Simulation summary

compound; space group; case; theory; result
AlGaPN; Pmm2; -; PET-MAD-S 1.6 (machine-learned potential); lowest optical phonon at the zone centre (negative if imaginary) 162.3 cm⁻¹
Al₄NPAs₂; P-42m; (001) in-plane biaxial strain of -2%; r2SCAN; lowest optical phonon at the zone centre (negative if imaginary) 114.4 cm⁻¹
lonsdaleite germanium; -; -; optB88-vdW; lowest optical phonon at the zone centre (negative if imaginary) 48.98 cm⁻¹
α-cristobalite silica; P4₁2₁2; -; PBEsol; lowest optical phonon at the zone centre (negative if imaginary) 45.36 cm⁻¹
Al₂CuSbSe₂; I-4m2; -; PET-OMAD-S (machine-learned potential); "lowest optical phonon at the zone centre (negative if imaginary) 54.97 cm⁻¹; mean lattice thermal conductivity at 300 K 8.492 W/(m K); lattice thermal conductivity across the c axis at 300 K 9.793 W/(m K); mean lattice thermal conductivity at 300 K with a single isotope of each element 8.616 W/(m K)"
NaGaO2; I-42d; -1% biaxial strain in the (100) plane; PBEsol; "lowest optical phonon at the zone centre (negative if imaginary) 145.2 cm⁻¹; mean electronic relative permittivity 3.201; long-wavelength refractive index (mean over directions) 1.789"
1T-PtSe2; P-3m1; -; r²SCAN+D3(BJ); lowest optical phonon at the zone centre (negative if imaginary) 176.8 cm⁻¹
CdScGaSe2Te2; C2; -; r2SCAN; "lowest optical phonon at the zone centre (negative if imaginary) 42.62 cm⁻¹; mean electronic relative permittivity 6.621; long-wavelength refractive index (mean over directions) 2.573"
Ga₃CuIn₂O₆; C2/m; -; r2SCAN; lowest optical phonon at the zone centre (negative if imaginary) 39.59 cm⁻¹
Al₃GaP₃As; P3m1; -; r²SCAN+D3(BJ); "lowest optical phonon at the zone centre (negative if imaginary) 69.64 cm⁻¹; mean electronic relative permittivity 8.029; long-wavelength refractive index (mean over directions) 2.834"
TaMo₃Se₆Te₂; P2/m; -; rVV10; lowest optical phonon at the zone centre (negative if imaginary) -206.8 cm⁻¹
Sn₂ZnY; P4/nmm; -; SevenNet-0 (machine-learned potential); lowest optical phonon at the zone centre (negative if imaginary) 17.24 cm⁻¹
Li3Tl; Fm-3m; -; SOGGA; lowest optical phonon at the zone centre (negative if imaginary) 193.1 cm⁻¹
P2S3; Pnma; -; HSE06+D3(BJ); lowest optical phonon at the zone centre (negative if imaginary) -139.2 cm⁻¹
CuAl₂Mo; Pmmm; -; PET-OMat-S (machine-learned potential); lowest optical phonon at the zone centre (negative if imaginary) 99.94 cm⁻¹
B₅As₂P₃; R3m; -; PBEsol; "lowest optical phonon at the zone centre (negative if imaginary) 115.2 cm⁻¹; mean electronic relative permittivity 9.531; long-wavelength refractive index (mean over directions) 3.087; birefringence (extraordinary less ordinary index) 0.012"